Simulation summary

Within DFT-LDA, a (110) slab of quaternary Heusler SnCoFeTi (slab thickness = 8.5 Å) (remark: doubtful: it includes the strain energy of another functional's geometry) is found to have a specific surface energy of 2.36 J m⁻².